Simulation summary

| crystal | system | theory | remark | base-10 logarithm of the uptake rate on Ru(0001) relative to SiOCH at 150 °C | base-10 logarithm of the uptake rate on Ru(0001) relative to SiOCH at 250 °C | base-10 logarithm of the uptake rate on Ru(0001) relative to SiOCH at 350 °C |
|---|---|---|---|---|---|---|
| bare Ru(0001) versus methylated amorphous SiO2 (a model of SiOCH), with 2.8 Si-CH3 and 1.4 OH per nm² | initial uptake of dicarbonyl(cyclopentadienyl)cobalt after the inhibitor aniline (100 Pa; a layer with a one-molecule gap in each cell wherever it stays), precursor at 10 Pa | transition-state theory on optB88-vdW//r2SCAN+rVV10 (no better than guessing on published processes) | r2SCAN+rVV10 missed its lab check on sticking probabilities; first steps on ideal surfaces, not a film's selectivity; one patch of a glass that a learned potential made; the slab may have a lower form; this approach missed its lab check on selectivity; uptake on Ru(0001) may be too high; uptake on SiOCH is rough | 15.0 | 12.6 | 11.3 |